Calculations on a surface Cu atom (bonded to H and 9 Cu, and to Si of the adsorbate; level with the adsorbate-free surface's top heavy atom; one of 2 alike) beside intact adsorbed SiH3(NEt2) on clean Cu(111) (at a coverage of 1.14/nm²) with r2SCAN ΔSCF on r2SCAN+rVV10 geometries (remark: its lab check passed, but had no case like this) yield a Cu 2p3/2 binding energy (referenced to the Fermi level, calibrated to one measured line) of 933.38 eV, a Cu 2p3/2 relative binding energy (substrate line set to zero) of 0.58 eV, an initial-state term of ΔEB(Cu 2p3/2) relative to the substrate line of 0.78 eV and a final-state relaxation term in BE(Cu 2p3/2) − BE(substrate Cu 2p3/2) of -0.20 eV.